1. Rb2CuTaSe4 (Fddd), Ta vacancy: r²SCAN+rVV10 with HSE06 band edges (remark: further charges may be stable) unpaired electron count at charge +1 0.00, unpaired electron count at charge 0 1, unpaired electron count at charge -1 0.00, unpaired electron count at charge -2 1, unpaired electron count at charge -3 0.00
2. O₆Sc₃Y (Ia3̄), interstitial O: r²SCAN with HSE06 band edges unpaired electron count at charge +2 0.00, unpaired electron count at charge +1 1, unpaired electron count at charge 0 0.00, unpaired electron count at charge -2 0.00
3. AgBiSCl2 (Cmcm), S on Cl's site: r²SCAN with HSE06 band edges unpaired electron count at charge +1 0.00, unpaired electron count at charge 0 1, unpaired electron count at charge -1 0.00
4. MgO₂Zn (R3̄m), N dopant on an O site: r²SCAN with HSE06 band edges unpaired electron count at charge +2 3, unpaired electron count at charge +1 2, unpaired electron count at charge 0 1, unpaired electron count at charge -1 0.00
5. S₂Si (P2₁/c), Al dopant on a Si site: r²SCAN+rVV10 with HSE06 band edges (remark: further charges may be stable) unpaired electron count at charge 0 1, unpaired electron count at charge -1 0.00
6. AlLi₃N₂ (Ia3̄), Fe dopant on a Li site: r²SCAN with HSE06 band edges unpaired electron count at charge +2 5, unpaired electron count at charge +1 4, unpaired electron count at charge 0 3
7. Ba2TmNbO6 (Fm-3m), La on Ba's site: r²SCAN with HSE06 band edges (remark: further charges may be stable) unpaired electron count at charge +1 0.00, unpaired electron count at charge 0 1
8. β-AgO₃V (Cm), W dopant on a vanadium site, site 2a at 0.42 0 0.64: r²SCAN with HSE06 band edges (remark: further charges may be stable) unpaired electron count at charge +1 0.00, unpaired electron count at charge 0 1